PET-MAD-S 1.6 (machine-learned potential) predicts that BaSrMg intermetallic (F-43m) has a lowest optical phonon frequency at Γ (imaginary shown as negative) of 85.87 cm-1.